Relaxed structures from a DFT study of interstitial H at the P core of the perfect 60° dislocation in InP (F-43m)

They can include metastable forms and reference structures, such as a clean host or a free molecule. Learned potentials proposed many of the starting structures, and made any amorphous part.

The defect in the dipole's cell (HIn288P288, charge +2), relaxed in r2SCAN:
577
Lattice="19.6787 -20.5315 -0.9592 23.5939 20.5315 0.4259 0 0 16.707" pbc="T T T"
P 11.493 -0.817 -0.168
P 23.933 -3.848 -0.062
In 19.064 -2.973 -0.07
In 26.347 -2.991 -0.054
P 16.717 -3.882 0.034
P 21.714 -7.256 0.122
P 29.091 -7.19 0.139
In 24.121 -6.409 0.091
P 31.575 -3.569 0.095
P 21.511 -17.532 0.211
In 23.964 -16.652 0.205
P 24.135 -14.087 0.225
In 26.58 -13.253 0.231
P 26.643 -10.669 0.193
In 21.78 -9.817 0.199
In 29.078 -9.802 0.219
In 16.913 -6.427 0.203
In 31.518 -6.225 0.194
In 16.805 -16.685 0.269
P 16.95 -14.131 0.338
In 19.344 -13.242 0.262
P 19.38 -10.685 0.26
In 14.627 -9.862 0.395
P 14.556 -7.329 0.401
In 12.075 -3.281 0.411
In 34.202 -2.893 0.411
P 12.246 -10.716 0.534
In 9.816 -6.647 0.639
P 42.135 -0.466 0.585
In 37.468 0.433 0.618
P 34.997 -0.415 0.699
P 7.4 -7.34 0.763
P 9.77 -4.148 0.797
P 38 2.954 0.77
In 5.355 -2.939 0.929
In 33.449 4.064 0.943
In 35.858 7.298 0.89
P 33.441 6.57 1.004
P 6.014 -0.436 1.135
H 11.3 -0.309 1.145
In 1.308 0.469 1.107
P 31.091 3.183 1.07
In 31.012 10.673 1.105
In 8.491 0.409 1.192
P 9.207 2.897 1.195
In 28.658 7.348 1.177
P 28.614 9.872 1.207
In 11.794 3.645 1.316
P 11.77 6.27 1.266
P 26.309 6.42 1.306
In 14.192 7.219 1.329
P 14.208 9.83 1.261
P 21.486 9.813 1.343
In 16.646 10.675 1.328
In 23.883 10.692 1.308
P 16.725 13.258 1.329
P 23.95 13.25 1.346
In 26.342 14.151 1.296
In 26.449 3.876 1.361
P 19.117 6.391 1.386
In 21.522 7.252 1.373
In 19.171 14.093 1.368
P 19.4 16.656 1.436
P 26.543 16.703 1.394
In 21.856 17.546 1.439
P 14.906 -0.538 1.509
P 16.861 2.961 1.454
P 24.107 2.957 1.473
In 19.273 3.829 1.478
In 17.275 0.415 1.631
P 22.161 -0.464 1.725
P 29.318 -0.421 1.718
In 24.528 0.425 1.715
P 20.283 -3.849 2.039
In 22.669 -2.99 2.001
In 31.419 0.858 2.026
P 27.68 -3.804 2.07
In 15.51 -3.012 2.095
In 30.121 -2.895 2.122
P 25.375 -7.244 2.191
In 20.493 -6.402 2.203
In 27.799 -6.382 2.21
P 17.933 -17.572 2.35
In 20.35 -16.658 2.305
P 20.522 -14.101 2.346
In 22.938 -13.23 2.314
P 22.992 -10.665 2.29
P 30.277 -10.719 2.322
In 25.414 -9.818 2.274
P 18.112 -7.276 2.293
P 32.73 -7.161 2.307
In 15.806 -13.242 2.436
In 18.193 -9.826 2.352
P 15.811 -10.702 2.472
In 13.37 -6.506 2.507
In 35.202 -6.388 2.455
P 13.234 -3.974 2.522
P 35.391 -3.81 2.507
In 11.05 -9.918 2.639
In 37.907 -2.994 2.569
P 11.017 -7.405 2.71
P 38.562 -0.487 2.7
In 41.012 0.43 2.679
In 34.046 0.68 2.829
In 6.281 -6.447 2.871
In 8.769 -3.176 2.926
In 36.948 3.918 2.871
P 6.373 -3.908 3
P 34.555 3.162 3.01
P 37.013 6.445 2.964
In 32.259 7.372 3.108
P 2.444 -0.426 3.189
In 4.903 0.476 3.236
In 29.917 4.047 3.17
P 32.218 9.886 3.178
P 9.524 -0.731 3.272
P 5.474 2.999 3.251
In 7.981 3.806 3.284
P 8.102 6.386 3.283
P 29.868 6.556 3.252
In 10.564 7.198 3.344
In 13.005 10.749 3.335
In 27.443 10.723 3.308
P 13.145 2.858 3.414
P 15.455 6.379 3.432
In 25.114 7.279 3.399
P 17.863 9.814 3.422
P 25.066 9.83 3.39
In 20.283 10.668 3.433
P 27.479 13.263 3.372
In 22.779 14.113 3.442
In 13.602 0.294 3.516
P 27.646 3.01 3.455
In 15.566 3.799 3.512
In 22.9 3.84 3.549
P 22.735 6.394 3.464
In 17.88 7.24 3.466
P 20.364 13.233 3.453
P 23.009 16.671 3.519
In 25.427 17.59 3.494
P 20.518 2.966 3.586
P 18.537 -0.455 3.763
P 25.759 -0.472 3.837
In 20.918 0.425 3.778
In 28.077 0.498 3.768
P 23.934 -3.847 4.115
In 19.057 -2.973 4.105
In 26.347 -2.99 4.123
P 16.709 -3.876 4.209
P 21.714 -7.255 4.299
P 29.091 -7.189 4.316
In 24.121 -6.409 4.268
P 31.575 -3.569 4.272
P 21.513 -17.533 4.387
In 16.804 -16.684 4.446
In 23.967 -16.653 4.383
P 24.136 -14.088 4.401
In 26.581 -13.254 4.409
In 19.344 -13.242 4.439
P 19.381 -10.685 4.437
P 26.643 -10.67 4.37
In 21.78 -9.817 4.376
In 29.078 -9.8 4.398
In 16.913 -6.42 4.38
In 31.518 -6.225 4.371
P 11.428 -0.633 4.396
P 16.951 -14.13 4.514
In 14.627 -9.859 4.572
P 14.559 -7.327 4.583
In 12.057 -3.085 4.622
In 34.202 -2.893 4.588
P 12.246 -10.714 4.712
In 9.825 -6.623 4.816
P 42.139 -0.466 4.761
In 37.468 0.434 4.795
P 7.41 -7.331 4.941
P 34.997 -0.415 4.876
P 38 2.955 4.947
P 9.803 -4.13 4.981
In 5.353 -2.932 5.108
In 33.449 4.065 5.119
In 35.858 7.299 5.067
P 31.091 3.184 5.247
P 33.441 6.571 5.181
P 6.045 -0.447 5.314
In 8.566 0.401 5.338
In 1.315 0.467 5.283
In 31.016 10.682 5.282
P 9.214 2.906 5.372
P 11.774 6.263 5.441
In 28.66 7.351 5.354
P 14.209 9.83 5.438
P 28.618 9.876 5.384
In 11.794 3.625 5.476
In 26.45 3.877 5.538
P 26.311 6.422 5.483
In 14.19 7.218 5.504
In 21.522 7.252 5.55
P 21.486 9.813 5.52
In 16.646 10.675 5.505
In 23.883 10.692 5.484
P 23.95 13.25 5.522
P 16.726 13.258 5.506
In 19.172 14.093 5.545
In 26.342 14.151 5.473
P 16.861 2.962 5.63
P 19.117 6.392 5.563
P 19.401 16.656 5.613
P 26.545 16.701 5.571
In 21.858 17.546 5.615
P 14.933 -0.542 5.681
P 24.108 2.958 5.65
In 19.271 3.83 5.656
In 17.281 0.418 5.817
P 22.159 -0.463 5.901
P 29.319 -0.421 5.894
In 24.527 0.426 5.891
P 20.281 -3.848 6.214
P 27.68 -3.804 6.247
In 22.667 -2.989 6.177
In 31.42 0.858 6.201
In 15.505 -3.006 6.281
In 30.121 -2.895 6.298
P 25.375 -7.244 6.368
In 20.493 -6.401 6.38
In 27.799 -6.381 6.387
P 17.934 -17.573 6.525
In 20.351 -16.659 6.481
P 20.523 -14.101 6.522
In 22.938 -13.23 6.49
P 22.992 -10.665 6.466
P 30.277 -10.721 6.499
In 18.192 -9.824 6.528
In 25.414 -9.818 6.451
P 18.112 -7.274 6.468
P 32.73 -7.161 6.483
In 15.807 -13.242 6.612
P 15.812 -10.702 6.648
In 35.202 -6.389 6.631
In 13.364 -6.488 6.678
P 13.223 -3.965 6.68
P 35.39 -3.81 6.683
In 37.907 -2.994 6.745
In 11.05 -9.914 6.816
P 11.016 -7.403 6.887
P 38.563 -0.487 6.876
In 41.012 0.43 6.854
In 6.282 -6.443 7.047
In 34.046 0.68 7.005
In 36.948 3.918 7.048
In 8.77 -3.17 7.096
P 37.013 6.445 7.141
P 6.373 -3.907 7.177
P 34.555 3.163 7.186
In 29.917 4.048 7.347
In 32.259 7.374 7.284
P 2.449 -0.428 7.366
In 4.916 0.466 7.4
P 5.476 2.994 7.427
P 29.868 6.556 7.429
P 32.219 9.887 7.355
P 9.526 -0.73 7.453
In 7.983 3.801 7.457
P 8.104 6.383 7.461
In 10.566 7.194 7.516
In 13.005 10.748 7.511
In 27.444 10.724 7.485
P 27.48 13.263 7.549
In 13.566 0.279 7.644
P 13.14 2.851 7.582
P 27.646 3.01 7.632
P 15.453 6.375 7.607
P 22.735 6.395 7.641
In 17.877 7.238 7.642
In 25.114 7.28 7.575
P 17.862 9.812 7.598
P 25.067 9.83 7.566
In 20.282 10.667 7.609
P 20.363 13.233 7.63
In 22.778 14.113 7.618
In 15.559 3.793 7.686
In 22.9 3.841 7.727
P 23.009 16.67 7.696
In 25.428 17.59 7.67
P 20.517 2.967 7.762
P 18.544 -0.455 7.945
In 28.077 0.498 7.944
P 25.759 -0.472 8.013
In 20.922 0.426 7.958
P 23.933 -3.847 8.291
In 19.058 -2.973 8.282
In 26.347 -2.99 8.299
In 24.121 -6.408 8.444
P 16.712 -3.879 8.387
P 31.575 -3.569 8.449
P 26.643 -10.67 8.547
P 21.714 -7.255 8.475
P 29.091 -7.19 8.493
In 31.518 -6.225 8.548
P 21.513 -17.533 8.563
In 16.805 -16.686 8.622
In 23.968 -16.654 8.555
P 24.136 -14.089 8.577
In 26.581 -13.254 8.583
In 19.344 -13.242 8.615
P 19.381 -10.684 8.613
In 21.78 -9.816 8.552
In 29.078 -9.802 8.574
In 16.912 -6.42 8.556
P 11.419 -0.637 8.585
P 16.951 -14.132 8.689
In 14.626 -9.857 8.746
P 14.556 -7.325 8.75
In 12.063 -3.088 8.786
In 34.202 -2.893 8.764
P 12.246 -10.715 8.887
P 42.137 -0.466 8.936
In 9.824 -6.619 8.992
In 37.468 0.433 8.971
P 7.41 -7.332 9.117
P 34.997 -0.415 9.052
P 38 2.954 9.123
P 9.804 -4.128 9.154
In 35.858 7.299 9.243
In 5.351 -2.932 9.282
In 33.449 4.065 9.296
P 31.091 3.183 9.423
P 33.441 6.571 9.357
P 6.042 -0.449 9.493
In 8.569 0.391 9.514
In 1.312 0.467 9.454
P 9.212 2.9 9.55
In 28.66 7.351 9.53
In 31.016 10.682 9.459
In 11.79 3.619 9.642
P 11.773 6.259 9.616
P 14.208 9.827 9.614
P 28.618 9.876 9.56
In 26.341 14.15 9.649
In 26.449 3.877 9.715
P 19.115 6.39 9.74
P 26.311 6.422 9.66
In 14.189 7.215 9.678
In 21.52 7.251 9.726
P 21.485 9.812 9.697
In 16.645 10.674 9.681
In 23.882 10.691 9.661
P 23.95 13.249 9.699
P 16.725 13.257 9.682
In 19.171 14.092 9.721
P 26.543 16.7 9.747
P 14.922 -0.548 9.844
P 16.858 2.959 9.804
P 24.108 2.958 9.827
In 19.268 3.827 9.832
P 19.4 16.656 9.789
In 21.856 17.546 9.79
In 17.268 0.413 9.989
P 22.163 -0.463 10.079
P 29.318 -0.421 10.071
In 24.53 0.426 10.068
P 20.282 -3.849 10.39
P 27.679 -3.804 10.424
In 22.668 -2.989 10.354
In 31.42 0.858 10.378
P 25.375 -7.244 10.545
In 15.505 -3.002 10.455
In 30.121 -2.895 10.475
P 22.992 -10.665 10.643
In 25.414 -9.818 10.627
P 18.112 -7.274 10.645
In 20.493 -6.401 10.556
In 27.798 -6.382 10.564
P 17.934 -17.573 10.703
In 20.35 -16.659 10.656
P 20.522 -14.101 10.699
In 22.938 -13.23 10.665
P 30.278 -10.724 10.676
In 18.193 -9.824 10.705
P 32.73 -7.162 10.66
In 15.807 -13.244 10.787
P 15.813 -10.705 10.82
In 13.365 -6.498 10.85
In 35.202 -6.389 10.808
P 13.227 -3.976 10.846
P 35.39 -3.81 10.86
In 37.907 -2.994 10.922
In 11.049 -9.917 10.991
In 41.012 0.43 11.03
P 11.015 -7.407 11.061
P 38.563 -0.487 11.053
In 6.281 -6.446 11.222
In 34.046 0.68 11.182
In 36.948 3.917 11.224
In 8.766 -3.174 11.265
P 37.013 6.444 11.317
P 6.37 -3.91 11.352
P 34.555 3.162 11.363
P 2.439 -0.428 11.541
In 29.917 4.047 11.524
In 32.258 7.372 11.461
P 32.218 9.885 11.531
P 9.523 -0.735 11.641
In 4.9 0.469 11.565
P 5.473 2.995 11.602
In 7.98 3.804 11.627
P 8.102 6.384 11.637
P 29.868 6.555 11.605
In 10.567 7.19 11.69
P 25.066 9.829 11.743
In 13.004 10.747 11.687
In 27.443 10.723 11.661
P 27.479 13.262 11.725
In 13.551 0.273 11.8
P 13.137 2.846 11.753
P 27.646 3.009 11.809
P 15.451 6.371 11.783
P 22.734 6.394 11.817
In 17.875 7.236 11.818
In 25.113 7.279 11.752
P 17.861 9.811 11.774
In 20.281 10.666 11.786
P 20.361 13.232 11.806
In 22.776 14.112 11.794
In 25.422 17.59 11.843
P 20.516 2.966 11.938
In 15.558 3.789 11.861
In 22.898 3.84 11.903
P 23.005 16.67 11.872
P 18.547 -0.458 12.113
In 20.923 0.426 12.133
In 28.078 0.497 12.122
P 25.759 -0.472 12.191
P 23.933 -3.847 12.468
In 19.057 -2.975 12.458
In 26.347 -2.99 12.476
In 24.121 -6.409 12.621
P 16.71 -3.878 12.564
P 31.575 -3.569 12.626
P 21.511 -17.533 12.74
In 23.965 -16.652 12.73
P 26.643 -10.67 12.723
In 21.78 -9.817 12.729
In 29.078 -9.802 12.749
P 21.713 -7.256 12.652
P 29.091 -7.19 12.669
In 16.913 -6.42 12.733
In 31.518 -6.225 12.724
In 16.805 -16.685 12.799
P 24.135 -14.087 12.754
In 26.58 -13.254 12.76
In 19.344 -13.242 12.792
P 19.38 -10.685 12.79
P 11.42 -0.652 12.77
P 16.95 -14.13 12.867
In 14.629 -9.869 12.919
P 14.562 -7.339 12.918
In 12.066 -3.106 12.942
In 34.202 -2.893 12.941
P 12.245 -10.717 13.063
P 42.135 -0.466 13.114
In 37.468 0.433 13.148
In 9.823 -6.63 13.166
P 34.997 -0.416 13.229
P 7.408 -7.335 13.293
P 9.806 -4.137 13.32
P 38 2.954 13.3
In 35.857 7.297 13.42
In 5.34 -2.935 13.451
In 33.448 4.063 13.472
P 33.44 6.569 13.534
In 1.309 0.468 13.633
P 31.091 3.182 13.6
In 31.014 10.678 13.635
P 6.014 -0.446 13.666
In 8.519 0.405 13.656
P 9.202 2.898 13.726
In 28.659 7.349 13.707
P 28.617 9.874 13.737
In 11.784 3.612 13.807
P 11.772 6.253 13.794
P 26.31 6.421 13.836
P 14.207 9.827 13.79
In 23.881 10.691 13.837
In 26.338 14.148 13.824
In 26.449 3.876 13.891
P 19.115 6.389 13.916
In 14.187 7.214 13.852
In 21.52 7.25 13.902
P 21.484 9.812 13.873
In 16.645 10.673 13.857
P 23.947 13.248 13.875
P 16.725 13.256 13.859
In 19.171 14.092 13.898
P 26.535 16.7 13.922
P 14.927 -0.551 14.014
P 16.857 2.955 13.981
P 24.107 2.957 14.003
In 19.268 3.827 14.007
P 19.4 16.655 13.966
In 21.856 17.545 13.968
P 29.318 -0.422 14.248
In 17.28 0.407 14.157
In 24.528 0.425 14.246
P 22.161 -0.464 14.257
In 22.668 -2.99 14.531
P 20.282 -3.849 14.567
P 27.679 -3.805 14.601
In 15.517 -3.003 14.64
In 31.42 0.856 14.555
P 25.375 -7.244 14.721
In 20.493 -6.402 14.734
In 27.798 -6.382 14.74
In 30.121 -2.896 14.652
In 20.35 -16.659 14.834
In 22.937 -13.23 14.843
P 22.991 -10.666 14.82
In 25.413 -9.818 14.804
P 18.112 -7.276 14.822
P 32.73 -7.162 14.837
P 17.933 -17.572 14.88
P 20.522 -14.101 14.876
P 30.277 -10.723 14.851
In 18.192 -9.826 14.882
In 15.807 -13.243 14.966
P 15.811 -10.703 15.002
In 13.373 -6.53 15.018
In 35.202 -6.389 14.985
P 13.242 -4.006 14.994
P 35.39 -3.811 15.037
In 37.906 -2.994 15.099
In 11.048 -9.922 15.168
P 11.014 -7.411 15.238
P 38.562 -0.487 15.23
In 41.011 0.43 15.209
In 6.275 -6.455 15.397
In 8.753 -3.216 15.428
In 34.046 0.68 15.359
In 36.948 3.917 15.401
P 6.354 -3.916 15.523
P 34.555 3.162 15.54
P 37.013 6.444 15.494
In 32.258 7.37 15.637
P 2.436 -0.426 15.722
In 4.891 0.481 15.742
In 29.917 4.046 15.7
P 32.216 9.883 15.708
P 9.419 -0.738 15.808
P 5.47 3.001 15.78
In 7.978 3.804 15.807
P 8.101 6.384 15.815
P 29.867 6.554 15.782
In 27.441 10.72 15.837
P 13.138 2.886 15.948
In 10.563 7.192 15.864
In 25.113 7.278 15.928
P 25.064 9.828 15.919
In 13.004 10.747 15.863
P 27.473 13.259 15.901
In 13.729 0.387 16.015
P 27.646 3.009 15.986
In 15.579 3.811 16.042
P 15.454 6.385 15.96
P 22.734 6.393 15.994
In 17.882 7.242 15.995
P 17.862 9.814 15.952
In 20.283 10.668 15.963
P 20.363 13.233 15.984
In 22.778 14.113 15.972
In 25.424 17.59 16.023
P 20.516 2.966 16.114
In 22.899 3.84 16.079
P 23.007 16.67 16.05
P 18.542 -0.457 16.294
In 20.92 0.425 16.311
In 28.077 0.497 16.298
P 25.759 -0.473 16.368
